## BHF(ads) → BH(ads) + F(ads) on the Ir(211) surface
RPBE//rev-vdW-DF2 results
remark: not checked against measurements
reaction energy E_rxn, non-interacting separate adsorbates: -0.05 eV

## amorphous SiCN:H with a hydrogen content of 39 at.% (simulation cell Si36N22C28H54), reaction Si-H + HF → Si-F + H2 of one molecule with one Si-H bond, at one 1.5 Å bond picked for a low product, with the attacked Si bonded to 1 H, 2 N and 1 C, and the leaving H to 1 Si
rev-vdW-DF2 on r2SCAN+rVV10 geometries results
remark: the same calculation in r2SCAN+rVV10 missed its lab check on reaction energies; the glass is a bond-switching model
energy of reaction (referenced to the free gas and pristine glass, with the byproduct desorbed to the gas phase, negative when favorable): -1.50 eV

## elementary step Mo(NH2)Br3* → Mo(HBr)(NH)Br2* on β-Mo2N(001) with Mo/N termination
rev-vdW-DF2 results
remark: this method puts whole depositions too far uphill
reaction energy E_rxn, non-interacting separate adsorbates: 2.35 eV

## uncovered (10-10) face of ZnO in the wurtzite structure, reaction HfCl3* → HfCl2* + Cl* (further dissociation; following HfCl4 → HfCl3* + Cl*; the grafted Hf is bonded to three O of the surface), A = 1.34 nm² per surface cell
RPBE//r2SCAN+rVV10 results
remark: not checked against measurements
reaction energy: -0.35 eV
energy of reaction to the product, lowest-energy site found: -1.66 eV

## Cu2O(100) with bridging OH at an areal density of 5.6/nm², standing in for copper's native oxide, reaction [C2H5O]* + HfCl4 → Cl* + [C2H5O]HfCl3 at a full inhibitor layer of ethanol (bound by EtOH + OH* → C2H5O* + H2O; 5.6 per nm²), less one molecule per cell,, A = 1.43 nm² per cell
r2SCAN+rVV10 results
remark: not checked against measurements; other bonds change too
reaction energy from the separated reactants to the separated products: -0.46 eV

## the reaction SiHOC(CH3)(CHC(CH3)(O))* → acac* + SiH* on Co/Si-terminated CoSi(100), acac: acetylacetonate
RPBE//rev-vdW-DF2 results
remark: not checked against measurements
reaction energy E_rxn, non-interacting separate adsorbates: 0.26 eV

## Al2O3 in the amorphous state, reaction Al-O + HCl → Al-Cl + H-O of one molecule with one Al-O bond, lowest-lying among such bonds considered
PBE0-D3(BJ) on r2SCAN+rVV10 geometries results
remark: the same calculation in r2SCAN+rVV10 missed its lab check on reaction energies; a learned potential made the glass; the search is unsure in glasses with a metal; the attacked bond doesn't fully break
energy change on reaction, starting from the free gas and the gas-free glass (negative when favoured): -0.59 eV

## α-cristobalite SiO2(101) terminated by 4.9 non-geminal single silanol groups per nm², reaction O-Mo(NMe2)3* → O-Mo(NMe2)(NMeCH2)* + HNMe2 (hydrogen transfer between ligands; following O-H* + Mo(NMe2)4 → O-Mo(NMe2)3* + HNMe2; the grafted Mo is bonded to one O of the surface), A = 1.63 nm² per surface cell
ωB97M-V//r2SCAN+rVV10 with a CCSD(T) cluster correction results
remark: not checked against measurements
reaction energy ΔE before by-product desorption, products adsorbed: 0.32 eV

## elementary step Al(CH3)2BrCl* → Al(CH3)2Br* + Cl* on the Al-terminated (110) surface of γ-TiAl
optB88-vdW//rev-vdW-DF2 results
remark: this method puts whole depositions too far uphill
reaction energy E_rxn, non-interacting separate adsorbates: 0.10 eV

## bare (0001) face of ruthenium, reaction Ru(tmm)(CO)3 → Ru(tmm)(CO)2* + CO* (Ru(tmm)(CO)3 = tricarbonyl(trimethylenemethane)ruthenium) at a full inhibitor layer of (dimethylamino)trimethylsilane (bound by SiMe3(NMe2) → SiC5H14N* + ½ H2; 1.9 per nm²), less one molecule per cell,, A = 1.57 nm² per cell
rev-vdW-DF2//r2SCAN+rVV10 results
remark: not checked against measurements
E(adsorbed products) − E(separated reactants): -2.98 eV

## amorphous HfO2 film surface with an areal OH density of 6.7/nm², reaction O-H* + HfCp(NMe2)3 → O-Hf(C5H5)(NMe2)2* + HNMe2 (HfCp(NMe2)3 = (cyclopentadienyl)tris(dimethylamido)hafnium) at a full inhibitor layer of acetylacetone (enol) (bound by Hacac + OH* → C5H7O2* + H2O; 3.3 per nm²), less one molecule per cell,, A = 1.19 nm² per cell
HSE06-D3(BJ)//r2SCAN+rVV10 results
remark: not checked against measurements; a surface atom is drawn up, over an unknown barrier; one patch of a glass that a learned potential made
E(adsorbed products) − E(separated reactants): 0.13 eV
reaction energy from the separated reactants to the separated products: -0.40 eV

## CH2N* → HCN* + H* on the Si-terminated NbSi2(10-12) surface
optB88-vdW//rev-vdW-DF2 results
remark: not checked against measurements; the surface itself rearranges
reaction energy E_rxn, non-interacting separate adsorbates: 0.11 eV

## Ta(CH3)Cl2* → TaCl2* + CH3* on Si-terminated TaSi2(10-12)
RPBE//rev-vdW-DF2 results
remark: this method puts whole depositions too far uphill; the surface itself rearranges
reaction energy E_rxn, non-interacting separate adsorbates: -0.42 eV

## the reaction CoCp(CO)2* → Co(CO)2* + (Cp)* on Si-terminated CoSi2(111)
rev-vdW-DF2 results
remark: this method puts whole depositions too far uphill
reaction energy E_rxn, non-interacting separate adsorbates: -0.91 eV

## conversion of the ring species cyclo[CCHCHCHCH]* to cyclo[CCCHCHCH]* with release of H* onto Al/Co-terminated CoAl(110)
rev-vdW-DF2 results
remark: not checked against measurements
reaction energy E_rxn, non-interacting separate adsorbates: -0.44 eV

## the reaction Al(CH3)2* → Al(CH3)* + CH3* on Rh(211)
RPBE//rev-vdW-DF2 results
remark: this method puts whole depositions too far uphill
reaction energy E_rxn, non-interacting separate adsorbates: -0.81 eV